{"formula": "Y2Hf3Zn2", "sg": "R3m", "case": "In substituting for Zn (next to 4 Hf, 4 Y and 3 Zn), 1 in 8", "xc": "DFT-PBEsol", "substitution energy [eV]": 0.0}
{"formula": "Sr2MgIn7", "sg": "P-4m2", "case": "neutral Sr interstitial, 40-atom cell, from the pure elements", "xc": "r²SCAN+D3(BJ)-ATM+SOC", "remark": "doubtful: it includes the strain energy of another functional's geometry", "defect formation enthalpy ΔH_f [eV]": 1.8}
{"formula": "RuCoPbO6", "sg": "P312", "case": "neutral Pb interstitial, 27-atom cell", "xc": "DFT (r2SCAN)", "mean density of states in a window of roughly ±0.4 eV centred on E_F [states/eV per atom]": 0.260, "near-E_F spin polarization [%]": -4.57, "total spin magnetic moment of the cell [Bohr magnetons]": 6.479, "maximum atom-resolved spin moment [Bohr magnetons]": 1.322}
{"formula": "Fe₂Pt₂Ni₅", "case": "(100)-oriented film, ≈12-Å-thick layer with the outermost Ni substituted by Co, indices in the ordered crystal's lattice basis", "xc": "DFT (r2SCAN)", "mean density of states in a window of roughly ±0.2 eV centred on E_F [states/eV per atom]": 0.778, "near-E_F spin polarization [%]": -63.99, "maximum atom-resolved spin moment [Bohr magnetons]": 3.050}
{"formula": "tetragonal BaCuSn", "sg": "P4/nmm, No. 129", "case": "zirconium substituting for barium, 1 out of 8", "xc": "DFT (r2SCAN)", "mean density of states in a window of roughly ±0.4 eV centred on E_F [states/eV per atom]": 0.536}
{"formula": "monoclinic Sn₂Ge₂Si₃", "sg": "Cm, No. 8", "case": "neutral silicon vacancy defect (site 6 of 6), calculated in a cell of 42 atoms", "xc": "hybrid DFT (HSE06)", "calculated gap between the highest occupied and lowest unoccupied levels [eV]": 0.000}
{"formula": "pyrochlore lutetium titanate", "xc": "DFT (r2SCAN)", "ΔH_f [eV atom⁻¹]": -3.6}
{"formula": "monoclinic Hg₂Ge₂P₃As", "sg": "C2, No. 5", "xc": "DFT (r2SCAN)", "average volume per atom [Å3/atom]": 23}
{"formula": "Sr2Ga2Ge", "sg": "C2/m", "case": "(010) surface, 4.2 Å film", "xc": "DFT-PBEsol", "calculated band-gap energy [eV]": 0.0}
{"formula": "hexagonal YAlCO(112̄0) surface", "sg": "P6₃mc, No. 186", "case": "film 6.9 angstroms in thickness", "xc": "hybrid DFT (HSE06)", "calculated E_g^dir [eV]": 2.303}
{"formula": "cubic NbRuNiAl(110) surface", "sg": "F4̄3m, No. 216", "case": "film 8.6 angstroms in thickness", "xc": "BLYP", "calculated band-gap energy [eV]": 0.0}
{"formula": "FeAg6Cu2", "sg": "Fmmm", "xc": "PBEsol+DMFT", "largest paramagnetic-state d-shell local moment at long times [Bohr magnetons]": 2.709, "largest unscreened (instantaneous) d-shell local moment [Bohr magnetons]": 2.805}
{"formula": "hexagonal Ag₄Zn₃", "sg": "P6/mmm, No. 191", "case": "gold substituting for silver (14-fold site), 25% Au doping", "xc": "TM", "remark": "doubtful: the cells may differ in a second way, such as a distortion that only some of them made, so their differences needn't come from the stated change", "mean density of states in a window of roughly ±0.4 eV centred on E_F [states/eV per atom]": 0.313}
{"formula": "monoclinic ZrTa₈Nb₂(001) surface", "sg": "C2/m, No. 12", "case": "film 21.4 angstroms in thickness", "xc": "DFT (r2SCAN)", "electron work function [eV]": 3.8}
{"formula": "Ag₂HfCl₆", "case": "neutral silver vacancy defect in a sheet, pure-element reservoirs, 36-atom supercell", "xc": "MACE-MPA-0 (machine-learned potential)", "defect formation enthalpy ΔH_f [eV]": -0.1}
{"formula": "hexagonal NaSrBi(101̄0) surface", "sg": "P6̄2m, No. 189", "case": "film 21.6 angstroms in thickness", "xc": "PBEsol+D3(BJ)", "remark": "doubtful: it includes the strain energy of another functional's geometry", "surface energy [J/m²]": 0.9}
{"formula": "monoclinic Zn₃Se₂Te", "sg": "Cc, No. 9", "case": "arsenic substituting for tellurium, 25% As doping", "xc": "hybrid DFT (HSE06)", "calculated largest spacing between adjacent energy levels near the Fermi level [eV]": 1.917, "calculated gap between the highest occupied and lowest unoccupied levels [eV]": 0.000}
{"formula": "TaNi2", "sg": "Fmmm", "xc": "HISS", "calculated band-gap energy [eV]": 0.0}
{"formula": "hexagonal ZrCuSn(112̄0) surface", "sg": "P6₃mc, No. 186", "case": "film 8.8 angstroms in thickness", "xc": "r²SCAN+D3(BJ)-ATM", "mean density of states in a window of roughly ±0.2 eV centred on E_F [states/eV per atom]": 0.627}
{"formula": "orthorhombic Hf₂ZrIrAu₂Al₃", "sg": "Amm2, No. 38", "case": "neutral zirconium vacancy defect, calculated in a cell of 36 atoms", "xc": "OFR2", "mean density of states in a window of roughly ±0.4 eV centred on E_F [states/eV per atom]": 0.565}
{"formula": "tetragonal VCoPtPd", "sg": "I4̄m2, No. 119", "case": "iridium substituting for cobalt, 1 out of 8", "xc": "DFT (r2SCAN)", "remark": "doubtful", "cell parameter a [angstrom]": 3.819, "unit-cell parameter c [angstrom]": 7.575, "doped-site bond distance d_avg, averaged over the 12 nearest neighbours [angstrom]": 2.706, "relative change in volume per atom [%]": 0.641}
{"formula": "InGa3Se4", "sg": "Pmm2", "case": "Sb substituting for Se (site 2 of 4), 1 in 16", "xc": "r²SCAN+D3(BJ)", "remark": "doubtful", "calculated largest spacing between adjacent energy levels near the Fermi level [eV]": 0.795}
{"formula": "CaSc2SiN4", "sg": "Cmcm", "case": "neutral Ca vacancy, 48-atom cell, from the pure elements", "xc": "MACE-MPA-0 (machine-learned potential)", "defect formation enthalpy ΔH_f [eV]": 3.3}
{"formula": "orthorhombic Hg₃Zn₂Te₅", "sg": "Imm2, No. 44", "xc": "DFT (r2SCAN)", "remark": "doubtful: the gap is so narrow that the bands may be inverted", "harmonic average of the effective mass of holes over crystal directions [m₀]": 0.064}